With the study of a defect (r2SCAN, against HSE06's band edges), we obtain for ruthenium at the scandium position in ScGaO3 (P63cm, hexagonal) a defect formation enthalpy at mid-gap E_F under the growth conditions most favourable to the defect of 0.51 eV.
Calculations on nitrogen in an interstitial position in silver metagermanate (P212121, orthorhombic) with the study of a defect (r2SCAN, against HSE06's band edges) yield a defect formation enthalpy at mid-gap E_F under the growth conditions most favourable to the defect of 4.09 eV and an interstitial E_f at E_F = E_g/2 (elemental chemical potential) of 3.06 eV.
With the study of a defect (r2SCAN, against HSE06's band edges), we obtain for interstitial Cl in CuGe12Si16P3 (P1) a defect formation enthalpy at mid-gap E_F under the growth conditions most favourable to the defect of 3.18 eV and an interstitial E_f at E_F = E_g/2 (elemental chemical potential) of 1.37 eV.
With the study of a defect (r2SCAN+rVV10, against HSE06's band edges), we obtain for germanium at the sulfur position in Ag2S3 (Fdd2, orthorhombic) a defect formation enthalpy at mid-gap E_F under the growth conditions most favourable to the defect of 1.34 eV.
With the study of a defect (r2SCAN, against HSE06's band edges, with one trapped carrier's self-interaction removed), we obtain for indium at the zinc position in Zn4Ta2O9 (P-3c1, trigonal) a defect formation enthalpy at mid-gap E_F under the growth conditions most favourable to the defect of -0.45 eV.
With the study of a defect (r2SCAN+rVV10, against HSE06's band edges), we obtain for magnesium at the antimony position in antimony(III) telluride (R-3m, rhombohedral) a defect formation enthalpy at mid-gap E_F under the growth conditions most favourable to the defect of -0.20 eV and a mid-gap defect formation energy minimised over sites and allowed chemical potentials of -0.20 eV.
With the study of a defect (r2SCAN+rVV10, against HSE06's band edges), we obtain for interstitial Al in TeSe (P1) a defect formation enthalpy at mid-gap E_F under the growth conditions most favourable to the defect of 2.67 eV and an interstitial E_f at E_F = E_g/2 (elemental chemical potential) of 0.18 eV.
Calculations on carbon in an interstitial position in zinc-blende aluminum phosphide with the study of a defect (r2SCAN, against HSE06's band edges) yield a defect formation enthalpy at mid-gap E_F under the growth conditions most favourable to the defect of 4.47 eV and an interstitial E_f at E_F = E_g/2 (elemental chemical potential) of 4.47 eV.
With the study of a defect (r2SCAN+rVV10, against HSE06's band edges), we obtain for palladium at the silver position in Tl5Ag3(P2S6)2 (C2/c, monoclinic) a defect formation enthalpy at mid-gap E_F under the growth conditions most favourable to the defect of 0.86 eV.
With the study of a defect (r2SCAN, against HSE06's band edges), we obtain for aluminum in an interstitial position in Sr4Sn4O11 (P1, triclinic) a defect formation enthalpy at mid-gap E_F under the growth conditions most favourable to the defect of 4.35 eV and an interstitial E_f at E_F = E_g/2 (elemental chemical potential) of 0.47 eV.
With the study of a defect (r2SCAN+rVV10, against HSE06's band edges), we obtain for antimony at the selenium position in ordered GeSe0.25S0.75 (P-1, triclinic) a defect formation enthalpy at mid-gap E_F under the growth conditions most favourable to the defect of 0.96 eV.
With the study of a defect (r2SCAN+rVV10, against HSE06's band edges), we obtain for osmium at the antimony position in SbS2 (C2/m, monoclinic) a defect formation enthalpy at mid-gap E_F under the growth conditions most favourable to the defect of 2.08 eV.
With the study of a defect (r2SCAN+rVV10, against HSE06's band edges), we obtain for cobalt in an interstitial position in ordered Ga0.5Al0.5Sb (P-4m2, tetragonal) a defect formation enthalpy at mid-gap E_F under the growth conditions most favourable to the defect of 2.68 eV and an interstitial E_f at E_F = E_g/2 (elemental chemical potential) of 2.09 eV.
With the study of a defect (r2SCAN+rVV10, against HSE06's band edges), we obtain for Co on Ga's site in Ga2Te3 (Cc) a defect formation enthalpy at mid-gap E_F under the growth conditions most favourable to the defect of 0.34 eV and a mid-gap defect formation energy minimised over sites and allowed chemical potentials of 0.34 eV.
Calculations on hydrogen in an interstitial position in Ag2Ga2Se3S (C2, monoclinic) with the study of a defect (r2SCAN, against HSE06's band edges) yield a defect formation enthalpy at mid-gap E_F under the growth conditions most favourable to the defect of 1.35 eV.
Calculations on tantalum at the silicon position in zinc silicate phase IV with the study of a defect (r2SCAN, against HSE06's band edges, with one trapped carrier's self-interaction removed) yield a defect formation enthalpy at mid-gap E_F under the growth conditions most favourable to the defect of 0.19 eV.
With the study of a defect (r2SCAN, against HSE06's band edges, with one trapped carrier's self-interaction removed), we obtain for Na on Zn's site in CdZnSi2P4 (I-4) a defect formation enthalpy at mid-gap E_F under the growth conditions most favourable to the defect of 0.94 eV and a mid-gap defect formation energy minimised over sites and allowed chemical potentials of 0.94 eV.
Calculations on magnesium in an interstitial position in La6WO12 (R-3, rhombohedral) with the study of a defect (r2SCAN, against HSE06's band edges, with one trapped carrier's self-interaction removed) yield a defect formation enthalpy at mid-gap E_F under the growth conditions most favourable to the defect of -0.24 eV and an interstitial E_f at E_F = E_g/2 (elemental chemical potential) of -2.41 eV.
Calculations on hydrogen in an interstitial position in Ag3Cu3P2S8 (P1, triclinic) with the study of a defect (r2SCAN, against HSE06's band edges) yield a defect formation enthalpy at mid-gap E_F under the growth conditions most favourable to the defect of 1.84 eV.
With the study of a defect (r2SCAN, against HSE06's band edges), we obtain for nickel in an interstitial position in YBiO3 (R3c, rhombohedral) a defect formation enthalpy at mid-gap E_F under the growth conditions most favourable to the defect of 1.69 eV and an interstitial E_f at E_F = E_g/2 (elemental chemical potential) of 1.56 eV.
With the study of a defect (r2SCAN, against HSE06's band edges), we obtain for lithium in an interstitial position in Sc3IrO6 (R-3, rhombohedral) a defect formation enthalpy at mid-gap E_F under the growth conditions most favourable to the defect of 2.67 eV and an interstitial E_f at E_F = E_g/2 (elemental chemical potential) of 0.03 eV.
With the study of a defect (r2SCAN, against HSE06's band edges, with one trapped carrier's self-interaction removed), we obtain for Ag on Bi's site in Bi2ZrO5 (Pnma) a defect formation enthalpy at mid-gap E_F under the growth conditions most favourable to the defect of 0.00 eV.
Calculations on nitrogen in an interstitial position in Bi3AsTe6 (R3m, rhombohedral) with the study of a defect (r2SCAN+rVV10, against HSE06's band edges) yield a defect formation enthalpy at mid-gap E_F under the growth conditions most favourable to the defect of 2.88 eV and an interstitial E_f at E_F = E_g/2 (elemental chemical potential) of 1.85 eV.
With the study of a defect (r2SCAN+rVV10, against HSE06's band edges), we obtain for nickel at the indium position in β-indium monoselenide a defect formation enthalpy at mid-gap E_F under the growth conditions most favourable to the defect of 1.30 eV.